Relaxed structures from a DFT study of Re on Co's site in Co (Fm-3m)

They can include metastable forms and reference structures, such as a clean host or a free molecule. Learned potentials proposed many of the starting structures, and made any amorphous part.

A periodic cell (Co107Re, net moment 181.9 μB), relaxed in RPBE:
108
Lattice="0 -10.6665 0 -10.6665 0 0 0 0 -10.6665" pbc="T T T"
Co -7.116 -8.889 -8.895
Co -3.559 -8.889 -8.895
Re -0.004 -8.889 -8.895
Co -8.866 -7.084 -8.894
Co -5.337 -7.11 -8.894
Co -1.808 -7.084 -8.894
Co -7.107 -5.326 -8.895
Co -3.567 -5.326 -8.894
Co -0.004 -5.334 -8.895
Co -8.892 -3.556 -8.895
Co -5.337 -3.556 -8.895
Co -1.783 -3.556 -8.895
Co -7.107 -1.786 -8.894
Co -3.567 -1.785 -8.895
Co -0.004 -1.777 -8.894
Co -8.866 -0.027 -8.895
Co -5.337 -0.001 -8.894
Co -1.808 -0.027 -8.895
Co -8.866 -8.889 -7.09
Co -5.337 -8.889 -7.116
Co -1.808 -8.889 -7.09
Co -7.112 -7.108 -7.113
Co -3.562 -7.108 -7.113
Co -0.004 -7.084 -7.09
Co -8.889 -5.331 -7.113
Co -5.337 -5.331 -7.116
Co -1.785 -5.331 -7.113
Co -7.113 -3.556 -7.116
Co -3.562 -3.556 -7.116
Co -0.004 -3.556 -7.116
Co -8.889 -1.78 -7.113
Co -5.337 -1.78 -7.116
Co -1.785 -1.78 -7.113
Co -7.112 -0.004 -7.113
Co -3.562 -0.004 -7.113
Co -0.004 -0.027 -7.09
Co -7.107 -8.889 -5.331
Co -3.567 -8.889 -5.331
Co -0.004 -8.889 -5.34
Co -8.889 -7.108 -5.337
Co -5.337 -7.111 -5.337
Co -1.785 -7.108 -5.336
Co -7.112 -5.331 -5.336
Co -3.562 -5.331 -5.336
Co -0.004 -5.326 -5.331
Co -8.892 -3.556 -5.337
Co -5.337 -3.556 -5.337
Co -1.782 -3.556 -5.337
Co -7.112 -1.781 -5.336
Co -3.562 -1.781 -5.336
Co -0.004 -1.786 -5.331
Co -8.889 -0.004 -5.336
Co -5.337 -0.001 -5.337
Co -1.785 -0.004 -5.336
Co -8.892 -8.889 -3.561
Co -5.337 -8.889 -3.561
Co -1.783 -8.889 -3.561
Co -7.113 -7.111 -3.561
Co -3.562 -7.111 -3.561
Co -0.004 -7.11 -3.561
Co -8.892 -5.331 -3.561
Co -5.337 -5.332 -3.561
Co -1.782 -5.331 -3.561
Co -7.113 -3.556 -3.561
Co -3.561 -3.556 -3.561
Co -0.004 -3.556 -3.561
Co -8.892 -1.78 -3.561
Co -5.337 -1.78 -3.561
Co -1.782 -1.78 -3.561
Co -7.113 -0.001 -3.561
Co -3.562 -0.001 -3.561
Co -0.004 -0.001 -3.561
Co -7.107 -8.889 -1.791
Co -3.567 -8.889 -1.791
Co -0.004 -8.889 -1.783
Co -8.889 -7.108 -1.786
Co -5.337 -7.111 -1.786
Co -1.785 -7.108 -1.786
Co -7.112 -5.331 -1.786
Co -3.562 -5.331 -1.786
Co -0.004 -5.326 -1.791
Co -8.892 -3.556 -1.786
Co -5.337 -3.556 -1.785
Co -1.782 -3.556 -1.786
Co -7.112 -1.781 -1.786
Co -3.562 -1.781 -1.786
Co -0.004 -1.785 -1.791
Co -8.889 -0.003 -1.786
Co -5.337 -0.001 -1.786
Co -1.785 -0.003 -1.786
Co -8.866 -8.889 -0.033
Co -5.337 -8.889 -0.007
Co -1.809 -8.889 -0.033
Co -7.112 -7.108 -0.009
Co -3.562 -7.108 -0.009
Co -0.004 -7.084 -0.033
Co -8.889 -5.331 -0.009
Co -5.337 -5.331 -0.006
Co -1.785 -5.331 -0.009
Co -7.113 -3.556 -0.006
Co -3.562 -3.556 -0.006
Co -0.004 -3.556 -0.007
Co -8.889 -1.781 -0.009
Co -5.337 -1.78 -0.006
Co -1.785 -1.781 -0.009
Co -7.112 -0.003 -0.009
Co -3.562 -0.003 -0.009
Co -0.004 -0.027 -0.033

A periodic cell (Co107Re, net moment 180.5 μB), relaxed in RPBE:
108
Lattice="0 -10.6665 0 -10.6665 0 0 0 0 -10.6665" pbc="T T T"
Co -7.112 -8.889 -8.889
Co -3.555 -8.889 -8.889
Re 0 -8.889 -8.889
Co -8.862 -7.085 -8.889
Co -5.333 -7.11 -8.889
Co -1.804 -7.085 -8.889
Co -7.104 -5.326 -8.889
Co -3.563 -5.326 -8.889
Co 0 -5.334 -8.889
Co -8.887 -3.555 -8.889
Co -5.333 -3.555 -8.889
Co -1.779 -3.555 -8.889
Co -7.104 -1.785 -8.889
Co -3.563 -1.785 -8.889
Co 0 -1.777 -8.889
Co -8.862 -0.026 -8.889
Co -5.333 -0.001 -8.889
Co -1.804 -0.026 -8.889
Co -8.862 -8.889 -7.085
Co -5.333 -8.889 -7.11
Co -1.804 -8.889 -7.085
Co -7.109 -7.108 -7.108
Co -3.558 -7.108 -7.108
Co 0 -7.085 -7.085
Co -8.886 -5.331 -7.108
Co -5.333 -5.331 -7.111
Co -1.781 -5.331 -7.108
Co -7.109 -3.555 -7.111
Co -3.558 -3.555 -7.111
Co 0 -3.555 -7.11
Co -8.886 -1.78 -7.108
Co -5.333 -1.78 -7.111
Co -1.781 -1.78 -7.108
Co -7.109 -0.003 -7.108
Co -3.558 -0.003 -7.108
Co 0 -0.026 -7.085
Co -7.104 -8.889 -5.326
Co -3.563 -8.889 -5.326
Co 0 -8.889 -5.334
Co -8.886 -7.108 -5.331
Co -5.333 -7.111 -5.331
Co -1.781 -7.108 -5.331
Co -7.108 -5.331 -5.331
Co -3.558 -5.331 -5.331
Co 0 -5.326 -5.326
Co -8.888 -3.555 -5.331
Co -5.333 -3.555 -5.331
Co -1.778 -3.555 -5.331
Co -7.108 -1.78 -5.331
Co -3.558 -1.78 -5.331
Co 0 -1.785 -5.326
Co -8.886 -0.003 -5.331
Co -5.333 0 -5.331
Co -1.781 -0.003 -5.331
Co -8.887 -8.889 -3.555
Co -5.333 -8.889 -3.555
Co -1.779 -8.889 -3.555
Co -7.109 -7.111 -3.555
Co -3.558 -7.111 -3.555
Co 0 -7.11 -3.555
Co -8.888 -5.331 -3.555
Co -5.333 -5.331 -3.555
Co -1.778 -5.331 -3.555
Co -7.109 -3.555 -3.555
Co -3.557 -3.555 -3.555
Co 0 -3.555 -3.555
Co -8.888 -1.78 -3.555
Co -5.333 -1.78 -3.555
Co -1.778 -1.78 -3.555
Co -7.109 0 -3.555
Co -3.558 0 -3.555
Co 0 -0.001 -3.555
Co -7.104 -8.889 -1.785
Co -3.563 -8.889 -1.785
Co 0 -8.889 -1.777
Co -8.886 -7.108 -1.78
Co -5.333 -7.111 -1.78
Co -1.781 -7.108 -1.78
Co -7.108 -5.331 -1.78
Co -3.558 -5.331 -1.78
Co 0 -5.326 -1.785
Co -8.888 -3.555 -1.78
Co -5.333 -3.555 -1.78
Co -1.778 -3.555 -1.78
Co -7.108 -1.78 -1.78
Co -3.558 -1.78 -1.78
Co 0 -1.785 -1.785
Co -8.886 -0.003 -1.78
Co -5.333 0 -1.78
Co -1.781 -0.003 -1.78
Co -8.862 -8.889 -0.026
Co -5.333 -8.889 -0.001
Co -1.804 -8.889 -0.026
Co -7.109 -7.108 -0.003
Co -3.558 -7.108 -0.003
Co 0 -7.085 -0.026
Co -8.886 -5.331 -0.003
Co -5.333 -5.331 0
Co -1.781 -5.331 -0.003
Co -7.109 -3.555 0
Co -3.558 -3.555 0
Co 0 -3.555 -0.001
Co -8.886 -1.78 -0.003
Co -5.333 -1.78 0
Co -1.781 -1.78 -0.003
Co -7.109 -0.003 -0.003
Co -3.558 -0.003 -0.003
Co 0 -0.026 -0.026

A periodic cell (Co107Re, net moment 167.9 μB), relaxed in PBEsol:
108
Lattice="0 -10.3999 0 -10.3999 0 0 0 0 -10.3999" pbc="T T T"
Co -6.932 -8.667 -8.667
Co -3.468 -8.667 -8.667
Re 0 -8.667 -8.667
Co -8.644 -6.911 -8.667
Co -5.2 -6.932 -8.667
Co -1.755 -6.911 -8.667
Co -6.926 -5.193 -8.667
Co -3.473 -5.193 -8.667
Co 0 -5.199 -8.667
Co -8.665 -3.467 -8.667
Co -5.2 -3.467 -8.667
Co -1.735 -3.467 -8.667
Co -6.926 -1.74 -8.667
Co -3.473 -1.74 -8.667
Co 0 -1.734 -8.667
Co -8.644 -0.022 -8.667
Co -5.2 -0.002 -8.667
Co -1.755 -0.022 -8.667
Co -8.644 -8.667 -6.911
Co -5.2 -8.667 -6.932
Co -1.755 -8.667 -6.911
Co -6.93 -6.931 -6.931
Co -3.47 -6.931 -6.931
Co 0 -6.911 -6.911
Co -8.664 -5.197 -6.931
Co -5.2 -5.199 -6.932
Co -1.736 -5.197 -6.931
Co -6.932 -3.467 -6.932
Co -3.468 -3.467 -6.932
Co 0 -3.467 -6.932
Co -8.664 -1.736 -6.931
Co -5.2 -1.734 -6.932
Co -1.736 -1.736 -6.931
Co -6.93 -0.003 -6.931
Co -3.47 -0.003 -6.931
Co 0 -0.022 -6.911
Co -6.926 -8.667 -5.193
Co -3.473 -8.667 -5.193
Co 0 -8.667 -5.199
Co -8.664 -6.931 -5.197
Co -5.2 -6.932 -5.199
Co -1.736 -6.931 -5.197
Co -6.932 -5.198 -5.198
Co -3.468 -5.198 -5.198
Co 0 -5.193 -5.193
Co -8.666 -3.467 -5.199
Co -5.2 -3.467 -5.198
Co -1.734 -3.467 -5.199
Co -6.932 -1.735 -5.198
Co -3.468 -1.735 -5.198
Co 0 -1.74 -5.193
Co -8.664 -0.003 -5.197
Co -5.2 -0.001 -5.199
Co -1.736 -0.003 -5.197
Co -8.665 -8.667 -3.467
Co -5.2 -8.667 -3.467
Co -1.735 -8.667 -3.467
Co -6.932 -6.932 -3.467
Co -3.468 -6.932 -3.467
Co 0 -6.932 -3.467
Co -8.666 -5.199 -3.467
Co -5.2 -5.198 -3.467
Co -1.734 -5.199 -3.467
Co -6.932 -3.467 -3.467
Co -3.468 -3.467 -3.467
Co 0 -3.467 -3.467
Co -8.666 -1.734 -3.467
Co -5.2 -1.735 -3.467
Co -1.734 -1.734 -3.467
Co -6.932 -0.001 -3.467
Co -3.468 -0.001 -3.467
Co 0 -0.002 -3.467
Co -6.926 -8.667 -1.74
Co -3.473 -8.667 -1.74
Co 0 -8.667 -1.734
Co -8.664 -6.931 -1.736
Co -5.2 -6.932 -1.734
Co -1.736 -6.931 -1.736
Co -6.932 -5.198 -1.735
Co -3.468 -5.198 -1.735
Co 0 -5.193 -1.74
Co -8.666 -3.467 -1.734
Co -5.2 -3.467 -1.735
Co -1.734 -3.467 -1.734
Co -6.932 -1.735 -1.735
Co -3.468 -1.735 -1.735
Co 0 -1.74 -1.74
Co -8.664 -0.003 -1.736
Co -5.2 -0.001 -1.734
Co -1.736 -0.003 -1.736
Co -8.644 -8.667 -0.022
Co -5.2 -8.667 -0.002
Co -1.755 -8.667 -0.022
Co -6.93 -6.931 -0.003
Co -3.47 -6.931 -0.003
Co 0 -6.911 -0.022
Co -8.664 -5.197 -0.003
Co -5.2 -5.199 -0.001
Co -1.736 -5.197 -0.003
Co -6.932 -3.467 -0.001
Co -3.468 -3.467 -0.001
Co 0 -3.467 -0.002
Co -8.664 -1.736 -0.003
Co -5.2 -1.734 -0.001
Co -1.736 -1.736 -0.003
Co -6.93 -0.003 -0.003
Co -3.47 -0.003 -0.003
Co 0 -0.022 -0.022
